Simulation summary

When intermetallic LaZn₂Al₂ (space group I4/mmm) is calculated with r²SCAN, the real part of the dielectric function at 633 nm is 0.70 and the ε″(633 nm) is 27.

We ran r²SCAN on BaMgPd2 (space group R-3m) and found that its real part of the dielectric function at 633 nm is 0.37 and its ε″(633 nm) is 8.1.

When intermetallic Pd₃Cu₂Ag₃ (space group Immm) is calculated with r²SCAN, the real part of the dielectric function at 633 nm is -7.6 and the ε″(633 nm) is 15.

When ScHf7 (space group Immm) is calculated with r²SCAN, the real part of the dielectric function at 633 nm is -1.1 and the ε″(633 nm) is 23.

When intermetallic La₃YIn₂ (space group Pmc2₁) is calculated with r²SCAN, the real part of the dielectric function at 633 nm is -5.2 and the ε″(633 nm) is 22.

We ran r²SCAN on Mn₂CuSb₃ (manganese copper antimonide) (space group P4̄m2) and found that its real part of the dielectric function at 633 nm is -7.1 and its ε″(633 nm) is 22.

When L11 NiCu (space group R-3m) is calculated with r²SCAN, the real part of the dielectric function at 633 nm is -11 and the ε″(633 nm) is 21.

We ran r²SCAN on Zn (space group R-3m) and found that its real part of the dielectric function at 633 nm is -9.5 and its ε″(633 nm) is 53.

When Sc₂HfZnN (scandium hafnium zinc nitride) (space group P4/mmm) is calculated with r²SCAN, the real part of the dielectric function at 633 nm is 9.5 and the ε″(633 nm) is 17.

We ran r²SCAN on Ti2PtAgAl2 (space group P-6m2) and found that its real part of the dielectric function at 633 nm is -0.63 and its ε″(633 nm) is 20.

We ran r²SCAN on BaIr₂GaGe (barium iridium gallium germanide) (space group I4mm) and found that its real part of the dielectric function at 633 nm is 3.0 and its ε″(633 nm) is 15.

We ran r²SCAN on La₂MgIr₄Si₃ (lanthanum magnesium iridium silicide) (space group P4̄m2) and found that its real part of the dielectric function at 633 nm is 5.4 and its ε″(633 nm) is 16.

We ran r²SCAN on SrPd3S4 (space group Pm-3n) and found that its real part of the dielectric function at 633 nm is 3.7 and its ε″(633 nm) is 14.

We ran r²SCAN on intermetallic Ti₂Ta₄Nb₅ (space group P1̄) and found that its real part of the dielectric function at 633 nm is -4.7 and its ε″(633 nm) is 12.

We ran r²SCAN on Ag₂CuGeSe₄ (space group I4̄) and found that its real part of the dielectric function at 633 nm is 5.5 and its ε″(633 nm) is 4.4.

We ran r²SCAN on intermetallic CsRbAu₂Hg₂ (space group P3̄m1) and found that its real part of the dielectric function at 633 nm is 7.2 and its ε″(633 nm) is 2.2.

When Sc3RhO (space group Cmcm) is calculated with r²SCAN, the real part of the dielectric function at 633 nm is -2.4 and the ε″(633 nm) is 14.

We ran r²SCAN on LiPb₂S₄Sb (space group Imma) and found that its real part of the dielectric function at 633 nm is 18 and its ε″(633 nm) is 17.

When FeRuSi₂ (iron ruthenium silicide) (space group P4/mmm) is calculated with r²SCAN, the real part of the dielectric function at 633 nm is 9.5 and the ε″(633 nm) is 13.

We ran r²SCAN on intermetallic CrCuAu₆ (space group P4/mmm) and found that its real part of the dielectric function at 633 nm is -11 and its ε″(633 nm) is 10.

We ran r2SCAN+rVV10 on CaY3Te4 (space group Cmmm) and found that its real part of the dielectric function at 633 nm is -0.08 and its ε″(633 nm) is 2.2.

When Cu5AuZn2 (space group Pbam) is calculated with r²SCAN, the real part of the dielectric function at 633 nm is -13 and the ε″(633 nm) is 4.8.

When Hf₂TaGe₆ (hafnium tantalum germanide) (space group C222) is calculated with r²SCAN, the real part of the dielectric function at 633 nm is 4.5 and the ε″(633 nm) is 31.

When intermetallic La₃Pt₃Bi₄ (space group I4̄3d) is calculated with r2SCAN+rVV10, the real part of the dielectric function at 633 nm is 14 and the ε″(633 nm) is 22.